[B3LYP-D4/C-PCM] second transition state in the aqueous cleavage of the Ga-O bond of Ga(OH)2(H2O)-OZn(OH)(H2O)2 (a cluster model of an oxide of In, Ga, Zn or Sn, such as IGZO or ITO) by HCl, 3 further explicit waters, etchant at 1 mol/L, its parts already together, a path on which the metal first binds the new group; at this point: Ga-O breaks: Ga-O distance (bond to the leaving group) = 2.868 Å, magnitude of the imaginary frequency = 84 cm-1
[B3LYP-D4/C-PCM] second transition state in the aqueous cleavage of the Ga-O bond of Ga(OH)2(H2O)-OSi(OH)3 (a cluster model of a silicate of Ga) by F⁻, 3 further explicit waters, etchant at 1 mol/L, a path on which the metal first binds the new group; at this point: 2 H transfers: Ga-O distance (bond to the leaving group) = 2.030 Å, magnitude of the imaginary frequency = 123 cm-1
[ωB97X-D3(BJ)] gaseous Ga(dmae)⁺, doublet, cation of: (2-dimethylaminoethoxo)gallium: Ga-O distance = 1.785 Å, Ga-N distance = 2.074 Å, N-Ga-O angle = 91 degrees
[B3LYP-D4/C-PCM] third transition state in the aqueous cleavage of the Ga-O bond of Ga(OH)2(H2O)-OSi(OH)3 (a cluster model of a silicate of Ga) by HF2⁻, 3 further explicit waters, etchant at 1 mol/L, a path on which the metal first binds the new group; at this point: H transfer: Ga-O distance (bond to the leaving group) = 2.053 Å, magnitude of the imaginary frequency = 379 cm-1
[B3LYP-D4/C-PCM] the first transition state in the aqueous cleavage of the Ga-O bond of Ga(OH)2(H2O)-OZn(OH)(H2O)2 (a cluster model of an oxide of In, Ga, Zn or Sn, such as IGZO or ITO) by F⁻, 3 further explicit waters, etchant at 1 mol/L, a path on which the metal first binds the new group; at this point: Ga-F forms: Ga-O distance (bond to the leaving group) = 1.896 Å, magnitude of the imaginary frequency = 76 cm-1, Ga-F distance (forming bond) = 2.610 Å, angle between the forming bond and the bond to the leaving group = 83 degrees
[B3LYP-D4/C-PCM] second transition state in the aqueous cleavage of the Ga-O bond of Ga(OH)2(H2O)-OSn(OH)3 (a cluster model of an oxide of In, Ga, Zn or Sn, such as IGZO or ITO) by F⁻, 3 further explicit waters, etchant at 1 mol/L, a path on which the metal first binds the new group; at this point: Ga-O breaks: Ga-O distance (bond to the leaving group) = 3.009 Å, magnitude of the imaginary frequency = 35 cm-1
[B3LYP-D4/C-PCM] TS2 for Ga–O bond cleavage in Ga(OH)F(H2O)-OGa(OH)2(H2O) (Ga2O3 cluster model) by aqueous HF2⁻, 3 further explicit waters, etchant at 1 mol/L, a path on which the metal first binds the new group; at this point: Ga-F forms: Ga-O distance (bond to the leaving group) = 1.936 Å, magnitude of the imaginary frequency = 107 cm-1, Ga-F distance (forming bond) = 2.622 Å, angle between the forming bond and the bond to the leaving group = 66 degrees
[B3LYP-D4/C-PCM] first intermediate in the aqueous cleavage of the Ga-O bond of Ga(OH)2(H2O)-OSi(OH)3 (a cluster model of a silicate of Ga) by HF with H3O⁺, 3 further explicit waters, etchant at 1 mol/L, its parts already together, a path on which the metal first binds the new group; at this point: with the bond whole and a new group other than water on the metal: Ga-O distance (bond to the leaving group) = 1.833 Å, Ga-F distance (new bond) = 1.816 Å, angle between the new bond and the bond to the leaving group = 126 degrees
[B3LYP-D4/C-PCM] first transition state in the aqueous cleavage of the Ga-O bond of Ga(OH)2(H2O)-OSn(OH)3 (a cluster model of an oxide of In, Ga, Zn or Sn, such as IGZO or ITO) by HCl, 3 further explicit waters, etchant at 1 mol/L, its parts already together, a path on which the metal first binds the new group; at this point: Ga-Cl forms and H transfer: Ga-O distance (bond to the leaving group) = 1.925 Å, magnitude of the imaginary frequency = 670 cm-1, Ga-Cl distance (forming bond) = 3.437 Å, angle between the forming bond and the bond to the leaving group = 62 degrees
[B3LYP-D4/C-PCM] first transition state of Ga-O bond breaking in the wet etching of Ga2O3 by aqueous HF2⁻ (cluster model Ga(OH)F(H2O)-OGa(OH)2(H2O)), 3 further explicit waters, etchant at 1 mol/L, a path on which the metal first binds the new group; at this point: Ga-F forms: Ga-O distance (bond to the leaving group) = 1.894 Å, magnitude of the imaginary frequency = 126 cm-1, Ga-F distance (forming bond) = 2.593 Å, angle between the forming bond and the bond to the leaving group = 63 degrees
[B3LYP-D4/C-PCM] second transition state in the aqueous cleavage of the Ga-O bond of Ga(OH)2(H2O)-OGa(OH)2(H2O) (a cluster model of Ga2O3) by HF2⁻ with NH4⁺, 3 further explicit waters, etchant at 1 mol/L, its parts already together, a path on which the metal first binds the new group; at this point: Ga-F forms: Ga-O distance (bond to the leaving group) = 1.873 Å, magnitude of the imaginary frequency = 100 cm-1, Ga-F distance (forming bond) = 2.775 Å, angle between the forming bond and the bond to the leaving group = 80 degrees
[ωB97X-D3(BJ)] gaseous Ga(OMe)3, name: trimethoxogallium: Ga-O distance (center to ligand) = 1.770 Å, O-Ga-O angle = 120 degrees
[ωB97X-D3(BJ)] gaseous Ga(hfac)⁻, doublet, anion of: (hexafluoroacetylacetonato)gallium: Ga-O distance (center to ligand) = 1.964 Å, O-Ga-O angle = 92 degrees
[B3LYP-D4/C-PCM] the first transition state in the aqueous cleavage of the Ga-O bond of Ga(OH)2(H2O)-OSn(OH)3 (a cluster model of an oxide of In, Ga, Zn or Sn, such as IGZO or ITO) by F⁻, 3 further explicit waters, etchant at 1 mol/L, a path on which the metal first binds the new group; at this point: Ga-F forms and H transfer: Ga-O distance (bond to the leaving group) = 1.947 Å, magnitude of the imaginary frequency = 103 cm-1, Ga-F distance (forming bond) = 2.509 Å, angle between the forming bond and the bond to the leaving group = 79 degrees
[B3LYP-D4/C-PCM] first transition state in the aqueous cleavage of the Ga-O bond of Ga(OH)2(H2O)-OSi(OH)3 (a cluster model of a silicate of Ga) by HF2⁻, 3 further explicit waters, etchant at 1 mol/L, a path on which the metal first binds the new group; at this point: Ga-F forms and H transfer: Ga-O distance (bond to the leaving group) = 1.829 Å, magnitude of the imaginary frequency = 116 cm-1, Ga-F distance (forming bond) = 2.669 Å, angle between the forming bond and the bond to the leaving group = 84 degrees
[B3LYP-D4/C-PCM] intermediate in the aqueous cleavage of the Ga-O bond of Ga(OH)2(H2O)-OSn(OH)3 (a cluster model of an oxide of In, Ga, Zn or Sn, such as IGZO or ITO) by HF2⁻, 3 further explicit waters, etchant at 1 mol/L, a path on which the metal first binds the new group; at this point: with the bond whole and a new group other than water on the metal: Ga-O distance (bond to the leaving group) = 1.942 Å, Ga-F distance (new bond) = 1.925 Å, angle between the new bond and the bond to the leaving group = 90 degrees